{"compound": "Cr3Si-type Nb3Al", "method": "PBE+D3", "spin magnetic moment of Nb [Bohr magnetons]": 0.00}
{"compound": "lacunar spinel GaNb4S8", "method": "OFR2", "spin magnetic moment of Nb [Bohr magnetons]": 0.00}
{"compound": "NbCo3", "space_group": "P6_3mc", "method": "r²SCAN+D3", "spin magnetic moment of Nb [Bohr magnetons]": 0.31, "spin magnetic moment of Co [Bohr magnetons]": 1.79}
{"compound": "C15 NbCo2", "method": "AM05", "spin magnetic moment of Nb [Bohr magnetons]": 0.00, "spin magnetic moment of Co [Bohr magnetons]": 0.00}
{"compound": "cubic Laves phase NbCr2", "method": "MS2", "spin magnetic moment of Nb [Bohr magnetons]": 0.00, "spin magnetic moment of Cr [Bohr magnetons]": 0.00}
{"compound": "half-Heusler NbFeSb", "method": "RPBE", "spin magnetic moment of Nb [Bohr magnetons]": 0.00, "spin magnetic moment of Fe [Bohr magnetons]": 0.00}
{"compound": "C14 Laves phase NbFe2", "space_group": "P63/mmc", "method": "optB88-vdW", "spin magnetic moment of Nb [Bohr magnetons]": 0.11, "spin magnetic moment of Fe [Bohr magnetons]": 1.26}
{"compound": "A15 Nb3Au", "method": "LAK", "spin magnetic moment of Nb [Bohr magnetons]": 0.25}